DFT results

Nb₂N (space group P3̄1m, #162), chlorine interstitial migration, ground state Cl on an N site with that N atom ejected, highest saddle for diffusion in the (001) plane, Cl coordinated by 6 Nb and 4 N by r2SCAN meta-GGA => vibrational energy ħω of Cl in the fixed host (lower of two modes across the path) 37 meV, vibrational energy ħω of Cl in the fixed host (higher of two modes across the path) 61 meV
ZrSi₂ (space group Cmcm, #63), chlorine interstitial migration, ground state Cl on an Si site with that Si atom ejected, highest saddle for diffusion in the (010) plane, Cl coordinated by 2 Zr and 8 Si, host Si relaxed off lattice sites by r2SCAN meta-GGA => vibrational energy ħω of Cl in the fixed host (lowest of three modes) 16 meV, vibrational energy ħω of Cl in the fixed host (middle of three modes) 21 meV, vibrational energy ħω of Cl in the fixed host (highest of three modes) 38 meV